Q: What does DFT-PBEsol give for triclinic Co3IrSb4P4 (P1)?
A: The energy of mixing from IrSbP and CoSbP in the P21/c structure is 16.05 meV/atom.